{"compound": "the reaction Hhfac* → hfac* + H* on Ru(0001)", "system": "Hhfac: hexafluoroacetylacetone (enol), hfac: hexafluoroacetylacetonate", "method": "RPBE//rev-vdW-DF2", "barrier height from the adsorbed reactant to the transition state [eV]": 0.79, "transition-state energy referenced to the vapor-phase reactant [eV]": 0.67}